Hf3TiTa4Cr4 (space group P2/m) | DFT-r2SCAN | mean distance from Ti to its 12 nearest neighbours: 2.796 Å | mean distance from Hf to its 12 nearest neighbours: 2.845 Å
Hf10ZrTiSn4Ge2 (space group Imm2) | DFT-r2SCAN | mean distance from Ti to its 12 nearest neighbours: 3.076 Å
Ti3NbAl6Pt6 (space group Pmm2) | DFT-r2SCAN | mean distance from Ti to its 12 nearest neighbours: 2.788 Å
Zr3Ti2Al3 (space group C2) | DFT-r2SCAN | mean distance from Ti to its 12 nearest neighbours: 2.967 Å | mean distance from Zr to its 12 nearest neighbours: 2.995 Å
TiNiAl6 (space group C2) | DFT-r2SCAN | mean distance from Ti to its 12 nearest neighbours: 2.776 Å
Ir6Rh6TiAl3 (space group Fmm2) | DFT-r2SCAN | mean distance from Ti to its 12 nearest neighbours: 2.708 Å
TiNb5Ni9 (space group Cm) | DFT-r2SCAN | mean distance from Ti to its 12 nearest neighbours: 2.666 Å | mean distance from Nb to its 12 nearest neighbours: 2.684 Å
TiNb3Al6Pt6 (space group Pmm2) | DFT-r2SCAN | mean distance from Ti to its 12 nearest neighbours: 2.782 Å
Ir6Rh6Ti3Al (space group Fmm2) | DFT-r2SCAN | mean distance from Ti to its 12 nearest neighbours: 2.711 Å